DFT results

crystal & symmetry & method & result \\
\hline
BaRh$_2$In$_2$ & No. 129 & r2SCAN meta-GGA & width of hyperbolic range 0.00 eV; mean interband ε2 from 800 to 2500 nm 40 \\
Hg$_3$SbI$_3$ & No. 6 & r²SCAN+rVV10 & mean electron mass 0.12 m_e \\